Calculated properties

We ran optPBE-vdW on Sr_La in LaCu₄In (space group F4̄3m, cubic) (1 in 4) and found that its substitutional energy is 0.71 eV.

We ran PBEsol on Sc₂Mo₂BC₂ (space group P1, triclinic) and found that its electronic density of states near the Fermi level (within about 0.4 eV) is 0.477 states/eV per atom, its largest normal-mode wavenumber at the simulation cell's Brillouin-zone center is 712.4 cm-1 and its formation energy referenced to the C2/m phases of Sc₂Mo₂C₃ and Sc₂Mo₂B₃ is 20.5 meV/atom.

When Si₂SO₃ (space group C2, monoclinic) is calculated with HSE06, the D_calc is 2.223 g/cm^3, the avg. NN distance r_NN is 1.696 Å, the unit-cell edge length a is 8.904 Å, the lattice parameter b is 4.898 Å, the c-axis lattice parameter is 5.419 Å and the angle β between the conventional lattice vectors a and c is 120.5 deg.

We ran r2SCAN+D3(BJ)-ATM on AgSbS (space group Pnma, orthorhombic) and found that its reciprocal of the direction-averaged inverse hole effective mass is 0.217 m0.